Computed values

compound & symmetry & case & experiment & method & remark & result \\
\hline
Cd$_6$Te$_4$SSe & Cm, #8 & - & - & Stillinger-Weber (force field) & - & B$_0$ 46 GPa \\
ZnO & F-43m & (110) surface, 9.8 Å film & bulk ZnO (zinc blende, F-43m): band gap 3.27 eV & PBE0@PBE & - & calculated VBM–CBM gap 3.42 eV \\
FeYAsS (100) & P4/nmm, #129 & 4.4 Å thick film & - & PBE & - & EA 5.01 eV \\
Sn3Si5 & Amm2 & neutral Si vacancy (site 1 of 4), 32-atom cell, Si-rich & - & MACE-MPA-0 (machine-learned potential) & - & defect formation energy 1.19 eV \\
ordered Sn$_{0.5}$Si$_{0.5}$O$_2$ & Cmmm, #65 & neutral Si vacancy defect, 24-atom simulation cell & - & PBEsol & - & total magnetic moment per cell 3.969 μB; maximum local spin moment 0.488 μB \\
TiNbN$_2$ & P$\bar{6}$m2, #187 & - & - & PBEsol & - & elastic constant C$_{13}$ 116.8 GPa; elastic constant C$_{33}$ 791.8 GPa; elastic constant C$_{44}$ 147.9 GPa; Poisson's ratio (Voigt–Reuss–Hill average) 0.243; longitudinal wave speed c$_L$ in a polycrystal 8.939 km/s; transverse wave speed c$_T$ in a polycrystalline solid 5.207 km/s \\
TiIrO$_4$ & I$\bar{4}$m2, #119 & neutral Ir antisite on the Ti site, 30-atom simulation cell & - & PBE & - & electronic density of states near the Fermi level (within about 0.4 eV) 0.480 states/eV per atom \\
AgCoAl (110) & I4mm, #107 & 12.2 Å thick film & - & PBE & doubtful: it includes the strain energy of another functional's geometry & surface energy σ 1.57 J/m² \\
ordered Ga$_{0.2}$Al$_{0.8}$N & R3m, #160 & Ge at the Ga position, 1 of 4 replaced & - & PET-OMat-S (machine-learned potential) & - & substitution energy E$_{sub}$ 0.83 eV \\
Li$_2$Ga$_2$AlGe & P1, #1 & - & - & PET-OMat-S (machine-learned potential) & - & B$_0$ 48 GPa \\
willemite-II Si$_3$N$_4$ & I$\bar{4}$3d, #220 & O at the N position, 1 of 16 replaced & undoped Si3N4 (amorphous): band gap 4.8 eV (photoelectron spectroscopy) & HSE06 & - & calculated largest gap near E$_F$ 4.908 eV; calculated HOMO-LUMO energy gap ΔE$_{HL}$ 0.000 eV \\
ZrSSe & C2/m, #12 & neutral S antisite on the Se site, 36-atom simulation cell, with respect to the elemental phases & - & LDA & doubtful: it includes the strain energy of another functional's geometry & defect formation energy -0.52 eV \\
ordered Al$_{0.75}$In$_{0.25}$ & I4/mmm, #139 & neutral In antisite on the Al site (site 1 of 2), 36-atom simulation cell & - & PBE & - & electronic density of states near the Fermi level (within about 0.4 eV) 0.455 states/eV per atom \\
K$_2$PtC$_2$ & P$\bar{3}$m1, #164 & Cu at the Pt position, 1 of 6 replaced & - & r2SCAN & - & cell length a 5.140 angstrom; unit cell dimension c 5.171 angstrom; average distance from the dopant site to its 2 nearest neighbors 1.887 angstrom; volumetric strain based on volume per atom -0.279 % \\
ordered Cd$_{0.75}$Hg$_{0.25}$Te & P$\bar{4}$3m, #215 & - & - & LDA & - & arithmetic mean of the Voigt and Reuss shear moduli 15.68 GPa; Hill-averaged Young's modulus 42.35 GPa; energy of mixing ΔE$_{mix}$ (reference states: CdTe and HgTe, both in space group F$\bar{4}$3m) 2.750 meV per atom; Poisson's ratio (Voigt–Reuss–Hill average) 0.351; longitudinal wave speed c$_L$ in a polycrystal 3.201 km/s; transverse wave speed c$_T$ in a polycrystalline solid 1.535 km/s \\
Ti$_2$HfCN$_2$ & P$\bar{3}$m1, #164 & neutral N self-interstitial, 24-atom simulation cell, with respect to the elemental phases & - & PBEsol & - & defect formation energy 2.53 eV \\
Au3In2Ga4 & P-3m1 & (0001) surface, 10.8 Å film & - & PBE & doubtful: it includes the strain energy of another functional's geometry & surface energy σ 0.48 J/m² \\
rhombohedral Ca$_3$SiO$_5$ & R3m, #160 & S at the O position (site 1 of 9), 1 of 15 replaced & - & PBEsol & - & calculated largest gap near E$_F$ 3.659 eV; calculated HOMO-LUMO energy gap ΔE$_{HL}$ 3.659 eV \\
Si & P$\bar{3}$m1, #164 & neutral Cu at an interstitial site, 36-atom simulation cell & - & PBE & - & greatest distance moved by any host atom 0.033 angstrom \\
β-CdH$_2$O$_2$ & - & sheet, 4L & - & r²SCAN+rVV10 & - & cleavage energy E$_{cl}$ 0.63 J/m² \\
ordered Ta$_{0.5}$Nb$_{0.5}$N (100) & Imm2, #44 & 7.2 Å thick film & - & PBEsol & - & surface energy σ 3.61 J/m² \\
CdHg4S5 & Imm2 & (100) surface, 6.2 Å film & - & HSE06 & - & calculated E$_g$^dir 1.887 eV \\
Bi$_2$Se$_3$ & Pnma, #62 & - & Bi2Se3 (tetradymite, R-3m): band gap 0.27 eV (298 K) & HSE06@PBE & - & calculated E$_g$^dir 1.446 eV \\
Bi2Te3 & R-3m & sheet, 2 layers & Bi2Te3 (R-3m): electron affinity 5.2 eV & PBEsol+D3(BJ) & - & EA 4.34 eV \\
ordered ZnS$_{0.5}$Se$_{0.5}$ & P3m1, #156 & neutral Zn vacancy defect (next to 3 S and 1 Se), 36-atom simulation cell & - & PBEsol & - & mean outward NN displacement Δr around the defect -0.070 angstrom; greatest distance moved by any host atom 0.212 angstrom \\
ordered Zr$_{0.5}$Ti$_{0.5}$O$_2$ (001) & C2/m, #12 & 14.4 Å thick film & - & LDA & - & EA 3.74 eV \\
cotunnite-type PbF$_2$ (010) & - & 7.7 Å thick film & - & LAK & doubtful: it includes the strain energy of another functional's geometry & surface energy σ 0.39 J/m² \\
BiVO$_4$ & P4/nbm, #125 & - & - & PET-OMAD-S (machine-learned potential) & - & arithmetic mean of the Voigt and Reuss shear moduli 47.10 GPa; Hill-averaged Young's modulus 125.8 GPa; elastic constant C$_{11}$ 171.6 GPa; elastic constant C$_{12}$ 88.88 GPa; elastic constant C$_{13}$ 108.1 GPa; elastic constant C$_{33}$ 210.3 GPa \\
ordered Zr$_{0.5}$Ti$_{0.5}$HfCN & P4/mmm, #123 & neutral Hf vacancy defect, 32-atom simulation cell, with respect to the elemental phases & - & PBEsol & - & defect formation energy 6.93 eV \\
ordered InTe$_{0.5}$Se$_{0.5}$ & P6$_3$mc, #186 & sheet, number of layers: 1 & - & PBEsol+D3 & - & m$_h$* (harmonic average over directions) 0.219 m₀ \\
ordered PbS$_{0.8}$Se$_{0.2}$ & R$\bar{3}$m, #166 & - & - & PBE & - & V/N 27.6 Å^3/atom \\
WMoN2 & P63/mmc & (11-20) surface, 4.2 Å film & - & LDA & - & mean nearest-neighbor separation 2.061 angstrom; extent of the slab's atomic coordinates along the surface normal 2.683 angstrom; shortest interatomic contact 2.042 angstrom \\